When an O atom (neighbours In at 2.06 Å (which has 5 O), In at 2.08 Å (6 O), In at 2.18 Å (5 O)) in amorphous mixed oxide of indium, gallium and zinc in the atomic proportions 10:1:1 (no defects, quench #3, broadening = 1 eV, energy calibrated to expt. ZnO peak) is calculated with r2SCAN with a full core hole (remark: not checked against measurements; a learned potential made the glass), the O K-edge σ_abs at peak 1 of 4 is 0.95 Mb, the σ_peak (O K-edge, 2nd of 4 peaks) is 0.84 Mb, the σ_peak (O K-edge XAS, peak 3 of 4) is 0.43 Mb and the peak absorption cross section σ_peak at the oxygen K edge (4th peak out of 4) is 0.42 Mb.